{"formula": "Rb₂PaI₄Br₂", "sg": "C2/m, no. 12", "xc": "r2SCAN+rVV10", "unsigned quadrupole coupling constant (QCC) of I [MHz]": 112, "highest nuclear quadrupole resonance frequency of iodine [MHz]": 30.2, "bromine electric field gradient (Vzz) [×10²¹ V/m²]": 3.55, "EFG asymmetry (Br)": 0.50, "unsigned quadrupole coupling constant (QCC) of Br [MHz]": 26.5, "highest nuclear quadrupole resonance frequency of bromine [MHz]": 13.8}
{"formula": "MnNbS₄", "sg": "C2/m, no. 12", "xc": "r2SCAN+rVV10", "unsigned quadrupole coupling constant (QCC) of Nb [MHz]": 44.8, "highest nuclear quadrupole resonance frequency of niobium [MHz]": 7.42}
{"formula": "Ti₂TaGe₂", "sg": "P4/mbm, no. 127", "xc": "DFT-r2SCAN", "unsigned quadrupole coupling constant (QCC) of Ta [MHz]": 207, "highest nuclear quadrupole resonance frequency of tantalum [MHz]": 44.4, "germanium electric field gradient (Vzz) [×10²¹ V/m²]": -6.35, "EFG asymmetry (Ge)": 0.86, "unsigned quadrupole coupling constant (QCC) of Ge [MHz]": 30.1, "highest nuclear quadrupole resonance frequency of germanium [MHz]": 4.70}
{"formula": "CsNa₂Y₂(BO₃)(PO₄)₂", "sg": "Cmcm, no. 63", "xc": "DFT-r2SCAN", "unsigned quadrupole coupling constant (QCC) of B [MHz]": 2.54, "highest nuclear quadrupole resonance frequency of boron [MHz]": 1.27, "phosphorus electric field gradient (Vzz) [×10²¹ V/m²]": 0.68, "EFG asymmetry (P)": 0.84}
{"formula": "BaPuO3", "sg": "Pm-3m", "xc": "r2SCAN+U", "unsigned quadrupole coupling constant (QCC) of O [MHz]": 0.686, "highest nuclear quadrupole resonance frequency of oxygen [MHz]": 0.185}
{"formula": "Y2Rh2In", "sg": "C2/c", "xc": "DFT-r2SCAN", "unsigned quadrupole coupling constant (QCC) of In [MHz]": 221, "highest nuclear quadrupole resonance frequency of indium [MHz]": 36.8}
{"formula": "Pd₁₄CuGe", "sg": "Amm2, no. 38", "xc": "DFT-r2SCAN", "unsigned quadrupole coupling constant (QCC) of Ge [MHz]": 18.4, "highest nuclear quadrupole resonance frequency of germanium [MHz]": 3.07}
{"formula": "ScHfB₄", "sg": "P6/mmm, no. 191", "xc": "DFT-r2SCAN", "unsigned quadrupole coupling constant (QCC) of Hf [MHz]": 770, "highest nuclear quadrupole resonance frequency of hafnium [MHz]": 165, "boron electric field gradient (Vzz) [×10²¹ V/m²]": 0.30, "EFG asymmetry (B)": 0.00, "unsigned quadrupole coupling constant (QCC) of B [MHz]": 0.298, "highest nuclear quadrupole resonance frequency of boron [MHz]": 0.149}
{"formula": "SrS₂", "sg": "I4/mcm, no. 140", "xc": "DFT-r2SCAN", "unsigned quadrupole coupling constant (QCC) of S [MHz]": 44.7, "highest nuclear quadrupole resonance frequency of sulfur [MHz]": 22.3}
{"formula": "SrRu₂BP", "sg": "I4mm, no. 107", "xc": "DFT-r2SCAN", "unsigned quadrupole coupling constant (QCC) of Ru [MHz]": 137, "highest nuclear quadrupole resonance frequency of ruthenium [MHz]": 40.9, "boron electric field gradient (Vzz) [×10²¹ V/m²]": 1.94, "EFG asymmetry (B)": 0.00, "unsigned quadrupole coupling constant (QCC) of B [MHz]": 1.90, "highest nuclear quadrupole resonance frequency of boron [MHz]": 0.950}
{"formula": "K₂BaZn₂O₄", "sg": "C2/m, no. 12", "xc": "DFT-r2SCAN", "unsigned quadrupole coupling constant (QCC) of Ba [MHz]": 124, "highest nuclear quadrupole resonance frequency of barium [MHz]": 67.5, "zinc electric field gradient (Vzz) [×10²¹ V/m²]": -12.7, "EFG asymmetry (Zn)": 0.23, "unsigned quadrupole coupling constant (QCC) of Zn [MHz]": 37.4, "highest nuclear quadrupole resonance frequency of zinc [MHz]": 11.1}
{"formula": "CaCu₃O₄", "sg": "Pm3̄n, no. 223", "xc": "DFT-r2SCAN", "unsigned quadrupole coupling constant (QCC) of Cu [MHz]": 6.82, "highest nuclear quadrupole resonance frequency of copper [MHz]": 3.70, "oxygen electric field gradient (Vzz) [×10²¹ V/m²]": -10.4, "EFG asymmetry (O)": 0.16, "unsigned quadrupole coupling constant (QCC) of O [MHz]": 6.43, "highest nuclear quadrupole resonance frequency of oxygen [MHz]": 1.92}
{"formula": "Sc₂Ni₂In", "sg": "P4/mbm, no. 127", "xc": "DFT-r2SCAN", "unsigned quadrupole coupling constant (QCC) of Ni [MHz]": 28.0, "highest nuclear quadrupole resonance frequency of nickel [MHz]": 14.2, "indium electric field gradient (Vzz) [×10²¹ V/m²]": 13.1, "EFG asymmetry (In)": 0.00, "unsigned quadrupole coupling constant (QCC) of In [MHz]": 245, "highest nuclear quadrupole resonance frequency of indium [MHz]": 40.9}
{"formula": "PtCrO₂", "sg": "R3̄m, no. 166", "xc": "r2SCAN+U", "unsigned quadrupole coupling constant (QCC) of O [MHz]": 3.96, "highest nuclear quadrupole resonance frequency of oxygen [MHz]": 1.19}
{"formula": "Rb₃TcF₈", "sg": "P6₃mc, no. 186", "xc": "DFT-r2SCAN", "unsigned quadrupole coupling constant (QCC) of Tc [MHz]": 27.5, "highest nuclear quadrupole resonance frequency of technetium [MHz]": 4.58}
{"formula": "AgGa₅Se₄S₄", "sg": "P4̄2m, no. 111", "xc": "DFT-r2SCAN", "unsigned quadrupole coupling constant (QCC) of S [MHz]": 17.9, "highest nuclear quadrupole resonance frequency of sulfur [MHz]": 8.94}